Simulation summary

## Sr4In2PN (Amm2), +2% uniaxial strain along [100]
DFT-PBE results
longest distance from P to its first shell of neighbours: 2.985 Å
mean transverse strain: -0.589 %

## ordered Zr2AlSb0.5P0.5 (#6), +3% (001) biaxial strain
DFT-PBEsol results
longest distance from P to its first shell of neighbours: 3.007 Å
strain normal to the (001) plane: -2.944 %

## In5N2P3 (#44), -0.75% uniaxial strain parallel to [100]
DFT-PBEsol results
longest distance from P to its first shell of neighbours: 2.552 Å
mean transverse strain: 0.214 %

## BaMoP2O8 (C2/m), +2% biaxial strain in the (001) plane
DFT-PBEsol results
longest distance from P to its first shell of neighbours: 1.567 Å
strain normal to the (001) plane: -1.655 %

## WP2 (C2/m), -0.5% biaxial strain in the (001) plane
DFT-PBE results
longest distance from P to its first shell of neighbours: 2.776 Å
strain normal to the (001) plane: 0.324 %

## ordered GaP0.5As0.5 (#8), +3% uniaxial strain parallel to [100]
DFT-PBEsol results
longest distance from P to its first shell of neighbours: 2.416 Å
mean transverse strain: -0.697 %

## ordered GaP0.4As0.6 (#8), +3% uniaxial strain parallel to [100]
DFT-PBEsol results
longest distance from P to its first shell of neighbours: 2.412 Å
mean transverse strain: -0.549 %

## TaNbP2 (Imm2), +1.6% biaxial strain in the (001) plane
DFT-PBE results
longest distance from P to its first shell of neighbours: 2.569 Å
strain normal to the (001) plane: -1.511 %

## In2Al3P5 (Imm2), -1% biaxial strain in the (100) plane
DFT-PBEsol results
longest distance from P to its first shell of neighbours: 2.526 Å
strain normal to the (100) plane: 0.711 %

## LiYAgP2 (#47), +1% uniaxial strain parallel to [010]
DFT-PBEsol results
longest distance from P to its first shell of neighbours: 2.208 Å
mean transverse strain: -0.321 %

## ordered In0.5Ga0.25Al0.25As0.75P0.25 (#8), +2.4% (001) biaxial strain
DFT-PBEsol results
longest distance from P to its first shell of neighbours: 2.576 Å
strain normal to the (001) plane: -2.036 %

## Au4PbGeP4 (#38)
DFT-PBE results
longest distance from P to its first shell of neighbours: 2.366 Å

## AlB5N4P2 (Cm), at 4 GPa
rev-vdW-DF2 results
longest distance from P to its first shell of neighbours: 1.866 Å
change in volume: -11.59 %

## Al2B4N5P (Cm), -0.8% biaxial strain in the (001) plane
rev-vdW-DF2 results
longest distance from P to its first shell of neighbours: 1.959 Å
strain normal to the (001) plane: 1.990 %

## GaAl2PAs2 (Cm), -2.25% biaxial strain in the (001) plane
DFT-PBEsol results
longest distance from P to its first shell of neighbours: 2.363 Å
strain normal to the (001) plane: 1.832 %

## ordered GaP0.25As0.75 (#38), +3.6% uniaxial strain parallel to [100]
DFT-PBE results
longest distance from P to its first shell of neighbours: 2.469 Å
mean transverse strain: -0.774 %

## CoWP (#62), +1% (001) biaxial strain
DFT-PBE results
longest distance from P to its first shell of neighbours: 2.632 Å
strain normal to the (001) plane: -0.801 %

## ordered NbAs0.25P0.75 (#5), +1.5% (010) biaxial strain
DFT-PBEsol results
longest distance from P to its first shell of neighbours: 2.578 Å
strain normal to the (010) plane: -1.334 %

## orthorhombic NbPO5, +1% uniaxial strain parallel to [100]
DFT-PBEsol results
longest distance from P to its first shell of neighbours: 1.545 Å
mean transverse strain: -0.345 %

## ordered In0.2Ga0.8P (#44)
DFT-PBE results
longest distance from P to its first shell of neighbours: 2.559 Å

## orthorhombic MnP, +3% uniaxial strain parallel to [010]
DFT-PBE results
longest distance from P to its first shell of neighbours: 2.665 Å
mean transverse strain: -0.638 %

## Ga6NP5 (C222)
DFT-PBE results
longest distance from P to its first shell of neighbours: 2.404 Å

## PAsO4 (#62)
r2SCAN+D3(BJ) results
longest distance from P to its first shell of neighbours: 1.568 Å

## Sc5Al2P7 (C2/m), -2% biaxial strain in the (010) plane
DFT-r2SCAN results
longest distance from P to its first shell of neighbours: 2.663 Å
strain normal to the (010) plane: 0.887 %